Simulation summary

According to r2SCAN+rVV10, BiAs₃S₆ (space group P2₁/m) has a distance to the next valence band of 0.14 eV.
At the r2SCAN meta-GGA level, Ti₂RuIn (space group P4/mmm) shows an electrons per atom (filled shells, Ti 3d) of 2.8, a band centre from the Fermi level (filled shells, Ti 3d) of -2.13 eV, an electrons per atom (filled shells, Ru 4d) of 7.4, a band centre from the Fermi level (filled shells, Ru 4d) of -3.18 eV, an electrons per atom (filled shells, In 5s) of 1.1 and a band centre from the Fermi level (filled shells, In 5s) of -6.41 eV.